Calculated properties

| compound | space group | case | method | remark | magnetic moment [μB/atom] |
|---|---|---|---|---|---|
| tetragonal FeTi$_2$Si$_2$(100) slab | P4/mbm | 9.0 Å thick | DFT (r2SCAN) | doubtful | 0.28 |